Calculated properties

Task: estimate the DFT-HSE06 result for C2H9N4O5P [P-1].
Answer: theoretical min. direct gap 6.40 eV and theoretical band gap including spin-orbit coupling 6.38 eV